Q: What does BSE on r²SCAN give for Ba3ZnTa2O9 (space group P-3m1)?
A: The O K-edge XLD is 0.46 Mb and the BSE core-exciton binding energy of the first O K-edge peak is 1.3 eV.

Q: What does DFT-r2SCAN give for the (01-11) surface of anti-CdI2-type Ti2O (space group P-3m1)?
A: The work function Φ is 3.50 eV.